DFT results

tetragonal Zn4P2S(100) (space group P4_32_12, No. 96) / r²SCAN+rVV10 / surface energy σ 0.8 J/m²
α-niobium dioxide(100) / r2SCAN meta-GGA / surface energy σ 1.0 J/m²
tetragonal Mn4ThC4(110) (space group I4/m, No. 87) / r2SCAN meta-GGA / surface energy σ 1.9 J/m²
monoclinic iron monoaluminide(010) (space group P2_1/m, No. 11) / r2SCAN meta-GGA / surface energy σ 1.7 J/m²